## Be2Zn4Se2TeS3 (Cm)
DFT-PBEsol results
atomic volume: 19.8 Å3/atom

## Pt2Ni2AgIrAl6 (I4mm)
DFT-PBEsol results
speed of sound (shear waves, polycrystal): 2.391 km s⁻¹
Debye temperature from elastic constants: 336.3 K

## LiNa3I4 (I-42m)
DFT-PBEsol results
mean electronic dielectric constant ε∞: 2.803
long-wavelength refractive index n∞ averaged over polarisation directions: 1.674
birefringence (ne − no): -0.002

## Cs2Cd2SPo2 (C2/m), +2% axial strain in the [001] direction
DFT-r2SCAN results
strain energy Es: 0.872 meV per atom
uniaxial tensile stress (negative in compression): 0.331 GPa

## CdHgBe5S7 (R3m)
DFT-HSE06 results
calculated minimum direct band gap: 2.264 eV

## Cd3SbCl3 (Pm)
DFT-PBEsol results
atomic volume: 33.5 Å3/atom

## MnFe2Zn4 intermetallic (R-3m)
GAM results
DOS near EF (about ±0.2 eV): 0.869 states/eV per atom
spin polarization near EF: -67.54 %
maximum site-projected spin moment: 3.571 Bohr magnetons

## Ca4PbTe5 (calcium lead telluride) (I4/mmm)
r2SCAN+SOC results
remark: doubtful: it includes the strain energy of another functional's geometry
formation energy: -1.61 eV atom⁻¹

## CdSc4C2S (P-6m2)
optPBE-vdW results
calculated VBM–CBM gap: 0.00 eV

## PdRh2 intermetallic (Immm)
LDA+SOC results
calculated VBM–CBM gap: 0.00 eV

## SnSi4Ge2C (Pm), biaxial ε∥ = -1%, (001) plane
r2SCAN+SOC results
calculated VBM–CBM gap: 0.00 eV

## SrMgAuGa (R3m)
HSE12 results
DOS near EF (about ±0.2 eV): 0.426 states/eV per atom